K2MgH4 (001)/InGaN2 (100) [wurtzite (11-20)] heterojunction by r²SCAN+rVV10 with HSE06 band edges → valence offset (film less substrate) -2.33 eV, conduction offset (film less substrate) 0.68 eV
GaSb (110)/AlInAs2 (112) [zincblende (110)] heterojunction, fit 2 by r²SCAN+rVV10 (remark: not checked against measurements) → valence offset (film less substrate) 0.82 eV, conduction offset (film less substrate) -0.01 eV
Pa-3 RuSe2(100) on Amm2 BaTiO3(100) by r²SCAN+rVV10 with HSE06 band edges → valence offset (film less substrate) 0.89 eV, conduction offset (film less substrate) -1.40 eV
P-4m2 AlGaAs2(001) [zincblende (100)] on I-42d CdSnP2(100), fit 4 by r²SCAN+rVV10 with HSE06 band edges (remark: not checked against measurements) → valence offset (film less substrate) 0.11 eV, conduction offset (film less substrate) 0.66 eV